Computed values

Y5Ag2In (space group I4/mcm), neutral O interstitial, 32-atom cell, from the pure elements; PBEsol; formation energy: -6.3 eV
Na$_2$SrSeS (space group C2/m, no. 12); BEEF-vdW; volume: 27 Å³/atom
PtFe$_3$ (space group P6$_3$/mmc, no. 194), (0001)-oriented surface, film thickness 19.2 Å; PBEsol; surface energy: 2.2 J/m2
ZrHfS$_4$ (space group C2/m, no. 12), isolated sheet, 2 monolayers; r2SCAN+D3(BJ); ionization energy: 6.7 eV